Computed values

formula & space group & functional & theoretical band gap E_g [eV] \\
\hline
InAl2As3 & P3m1 & HSE06@PBE & 1.58 \\